Calculated properties

MS-B86bl run on HfTa4W5 [#123], +2.4% shear strain between [100] and [001] finished: DOS near EF (about ±0.2 eV) = 0.881 states/eV per atom
LAK run on HfPd4Sn3 [#166] finished: DOS near EF (about ±0.2 eV) = 0.423 states/eV per atom
DFT-PBEsol run on Mo2Ta3W3 [#71] finished: DOS near EF (about ±0.2 eV) = 0.466 states/eV per atom
SCAN run on Al2WZn [#119] finished: DOS near EF (about ±0.2 eV) = 0.104 states/eV per atom